Simulation summary

HfTiFe3As2 [R3m, rhombohedral] was studied in DFT (PBEsol) (remark: doubtful: two programs disagree under PBEsol), where its refractive index at 589 nm equals 4.493, its optical extinction coefficient at a wavelength of 589 nm equals 2.894 and its optical extinction coefficient at a wavelength of 193 nm equals 2.449.